First-principles data

rev-vdW-DF2//r2SCAN+rVV10 predicts that trimethylaluminium adsorbed on a full inhibitor layer of aniline (bound by aniline → C6H6N* + ½ H2; 2.7 per nm²), less one molecule per cell, on bare W(110) (1.48 nm² cell) (remark: not checked against measurements) has an energy of molecular adsorption, with negative values meaning bound of -1.74 eV.